DFT results

formula	symmetry	case	theory	remark	result
Sr3HfTi2O9	P4/mmm, tetragonal	uniaxial [001] strain of -1.2%	PBEsol	-	volume 12 Å³ per atom
layered lithium niobite	-	uniaxial [0001] strain of -3.6%	PBE	-	mean electron mass 1.55 electron masses
LiMg6GaO8	P4/mmm	-1% uniaxial strain along [110]	CHGNet 0.3.0 (machine-learned potential)	-	energy relative to the unstrained cell 0.614 meV/atom; uniaxial stress, positive in tension -2.144 GPa
In3NPAs	Cm, monoclinic	uniaxial strain ∥ [001]: +1.6%, transverse dimensions constant	PBE	-	energy relative to the unstrained cell 1.561 meV/atom; uniaxial stress, positive in tension 1.430 GPa
Hf2GeO6	Immm, orthorhombic	-	PBE	doubtful: it includes the strain energy of another functional's geometry	energy of formation -2.6 eV per atom
ordered Ge0.25Si0.75O2	C2, monoclinic	-1% equibiaxial strain in (001)	PBEsol	-	longest distance from O to its first shell of neighbours 1.761 Å; strain normal to the (001) plane -0.029 %
ordered Sn0.25Ge0.125Si0.625	Pm, monoclinic	-	PBEsol	-	computed band gap 0.0 eV
Cu2InAlO4	P2/m, monoclinic	-	SevenNet-0 (machine-learned potential)	-	energy of formation -1.6 eV per atom
TiTaTe4	P-3m1, trigonal	uniaxial [11-20] strain of -1.5%	LDA	-	density of states within about 0.2 eV of the Fermi level 0.590 states/eV per atom; energy relative to the unstrained cell 1.809 meV/atom; uniaxial stress, positive in tension -1.556 GPa
bismuth telluride	-	free-standing 2D crystal	MACE-MPA-0+D3(BJ) (machine-learned potential)	-	mean in-plane Young's modulus of the sheet 46.51 N/m
IrPtSi2	Pmn21, orthorhombic	uniaxial strain ∥ [100]: +1%, transverse dimensions constant	PBEsol	-	computed band gap 0.0 eV
stishovite (SiO2)	P42/mnm	-	BKS (force field)	-	energy relative to the P213 structure -115.7 meV/atom